Calculations on tetragonal Hf2TaGe2 (space group P4/mbm, tetragonal) with LDA yield a density of states within about 0.4 eV of the Fermi level of 0.456 states/eV per atom.
With PBEsol, we obtain for orthorhombic Mg3GaSn4 (space group Pmmm, orthorhombic) a density of states within about 0.4 eV of the Fermi level of 0.446 states/eV per atom.
With r2SCAN, we obtain for a neutral Al vacancy in LaPt3Al2 (space group P6/mmm) (36-atom cell) a density of states within about 0.4 eV of the Fermi level of 0.369 states/eV per atom.
Calculations on monoclinic Cu11Sb3 (space group Pm, monoclinic) with HSE06 yield a density of states within about 0.4 eV of the Fermi level of 0.173 states/eV per atom.
With r2SCAN, we obtain for a neutral vacancy on the rhodium sublattice (site 2 of 2) in tetragonal ScZrRh6 (space group P4/mmm, tetragonal) (32-atom cell) a density of states within about 0.4 eV of the Fermi level of 0.891 states/eV per atom.
Calculations on the neutral germanium self-interstitial in hexagonal Rh2Zn4GeSi (space group P-6m2, hexagonal) (32-atom cell) with r2SCAN+SOC (remark: doubtful: the average over energy may be far from the value at the Fermi level itself, and can even change the other way) yield a density of states within about 0.4 eV of the Fermi level of 0.228 states/eV per atom.
With PBEsol, we obtain for monoclinic FeCo7Pt8 (space group C2/m, monoclinic) a density of states within about 0.4 eV of the Fermi level of 1.124 states/eV per atom, a spin polarisation near the Fermi level of -52.74 % and a largest spin moment on one atom of 2.970 μB.
With PBEsol, we obtain for Sc substituting for Sr in infinite-layer SrCuO2 (space group P4/mmm) (1 in 8) a density of states within about 0.4 eV of the Fermi level of 0.175 states/eV per atom.
Calculations on a neutral vacancy on the chromium sublattice (next to 8 Cr) in cubic V3Cr5 (space group Im-3m, cubic) (32-atom cell) with r2SCAN yield a density of states within about 0.4 eV of the Fermi level of 0.914 states/eV per atom.
Calculations on silicon incorporated on the indium sublattice in fluorite-type PtIn2 (1 in 16) with r2SCAN yield a density of states within about 0.4 eV of the Fermi level of 0.394 states/eV per atom.
Calculations on arsenic incorporated on the aluminum sublattice (11-fold site) in δ-Al3Ni2 (1 in 18) with LDA yield a density of states within about 0.4 eV of the Fermi level of 0.274 states/eV per atom.
Calculations on tetragonal Fe8S4Te3Se (space group I4mm, tetragonal) with r2SCAN-L yield a density of states within about 0.4 eV of the Fermi level of 0.749 states/eV per atom.
Calculations on phosphorus incorporated on the oxygen sublattice (next to 2 Hf and 1 Nb) in tetragonal HfNbO4 (space group P-42_1m, tetragonal) (1 in 16) with PBEsol yield a density of states within about 0.4 eV of the Fermi level of 0.459 states/eV per atom.
Calculations on a neutral arsenic-on-copper antisite defect in tetragonal BaCuBiAs (space group P4/nmm, tetragonal) (32-atom cell) with r2SCAN yield a density of states within about 0.4 eV of the Fermi level of 0.505 states/eV per atom.
With PBEsol, we obtain for gallium incorporated on the mercury sublattice in orthorhombic CdHg2Te3 (space group F222, orthorhombic) (1 in 10) a density of states within about 0.4 eV of the Fermi level of 0.374 states/eV per atom.
With HSE06, we obtain for MgFePd6 (space group P4/mmm) a density of states within about 0.4 eV of the Fermi level of 0.512 states/eV per atom, a spin polarisation near the Fermi level of -43.38 % and a largest spin moment on one atom of 3.811 μB.